Simulation summary

With rev-vdW-DF2//r²SCAN+rVV10, we obtain for the reaction Y* + F* + Al(CH3)3(g) → Y(CH3)* + AlF(CH3)2(g) at the added Y atom (originally bonded to 6 F) on YF3(010) + 1 YF3 unit (1.66 nm² cell) (remark: not checked against measurements) a ΔE of ligand uptake of 0.64 eV.

Calculations on the reaction Ba* + F* + CH3OH(g) → Ba(OCH3)* + HF(g) at a top Ba atom (originally bonded to 7 F) on (111)-oriented BaF2 surface (1.48 nm² cell) with ωB97M-V//r²SCAN+rVV10 (remark: not checked against measurements) yield a ΔE of ligand uptake of 0.90 eV.

With HSE06-D3(BJ)//r²SCAN+rVV10, we obtain for the reaction Zn(OH)* + F* + H2O(g) → Zn(OH)2* + HF(g) at a top Zn atom (originally bonded to 5 F) on (110)-oriented ZnF2 surface (1.65 nm² cell) (remark: not checked against measurements) a ΔE of ligand uptake of 0.10 eV.

With HSE06-D3(BJ)//r²SCAN+rVV10, we obtain for the reaction HfH2* + F* + H2(g) → HfH3* + HF(g) at a top Hf atom (originally bonded to 6 F; already out on the surface, 6.3 Å from its lattice site) on surface-fluorinated monoclinic HfO2(-111) (F coverage: 18.3 atoms/nm²) (in a rebuilt form of the surface, 1.31 nm² cell) (remark: not checked against measurements; includes a rearrangement of the surface; the surface has many rebuilt forms, and lower ones may exist; the surface is metastable, as it has a lower form) a ΔE of ligand uptake of 1.41 eV.

Calculations on the reaction NiI* + Cl* + HI(g) → NiI2* + HCl(g) at the added Ni atom (originally bonded to 4 Cl) on NiCl2(10-14) + 1 NiCl2 unit (1.44 nm² cell) with ωB97M-V//r²SCAN+rVV10 (remark: not checked against measurements; a lower magnetic state may exist) yield a ΔE of ligand uptake of -0.06 eV.

With ωB97M-V//r²SCAN+rVV10, we obtain for the reaction Ga(NH3)* + NH3(g) → Ga(NH3)2* at the added Ga atom (originally bonded to 6 F) on GaF3(01-12) with one added GaF3 unit (2.01 nm² cell) (remark: not checked against measurements; a state may be metastable) a ΔE of ligand uptake of -1.70 eV.

Calculations on the reaction Fe(acac)2* + F* + Hacac(g) → Fe(acac)3* + HF(g) at a top Fe atom (originally bonded to 5 F) on FeF3(01-12) at its fivefold site (1.33 nm² cell) with rev-vdW-DF2//r²SCAN+rVV10 (remark: not checked against measurements; a state may be metastable; crowded by its periodic images) yield a ΔE of ligand uptake of 1.16 eV.

With rev-vdW-DF2//r²SCAN+rVV10, we obtain for the reaction Al* + CO(g) → Al(CO)* at a top Al atom (originally bonded to 5 F) on amorphous AlF3 (1.39 nm² cell) (remark: not checked against measurements; a state may be metastable; one site of one small amorphous model) a ΔE of ligand uptake of -0.13 eV.

With rev-vdW-DF2//r²SCAN+rVV10, we obtain for the reaction Al(OiPr)* + F* + iPrOH(g) → Al(OiPr)2* + HF(g) at a top Al atom (originally bonded to 3 F and 3 O) on fluorinated α-Al2O3(0001) with 10.2×10¹⁴ F/cm² (in a rebuilt form of the surface, 1.37 nm² cell) (remark: not checked against measurements; the surface has many rebuilt forms, and lower ones may exist) a ΔE of ligand uptake of -0.41 eV.

With HSE06-D3(BJ)//r²SCAN+rVV10, we obtain for the reaction Ag* + Cl* + CH3OH(g) → Ag(OCH3)* + HCl(g) at a top Ag atom (originally bonded to 4 Cl) on (100)-oriented AgCl surface (1.81 nm² cell) (remark: not checked against measurements; the whole slab distorted, so it may not be the real surface) a ΔE of ligand uptake of 1.60 eV.

With HSE06-D3(BJ)//r²SCAN+rVV10, we obtain for the reaction Zr(tfac)3* + F* + Htfac(g) → Zr(tfac)4* + HF(g) (tfac = trifluoroacetylacetonate) at a top Zr atom (originally bonded to 6 F) on β-ZrF4(100) (1.54 nm² cell) (remark: not checked against measurements; a state may be metastable; crowded by its periodic images) a ΔE of ligand uptake of 0.93 eV.

Calculations on the reaction Zr* + N2H4(g) → Zr(N2H4)* at a top Zr atom (originally bonded to 6 F) on ZrF4(100) in the β phase (1.54 nm² cell) with r²SCAN+rVV10 (remark: not checked against measurements; a state may be metastable) yield a ΔE of ligand uptake of -1.98 eV.

With r²SCAN+rVV10, we obtain for the reaction Co* + F* + Sn(acac)2(g) → Co(acac)* + SnF(acac)(g) at a top Co atom (originally bonded to 5 F) on (110)-oriented CoF2 surface (1.25 nm² cell) (remark: not checked against measurements) a ΔE of ligand uptake of -0.89 eV.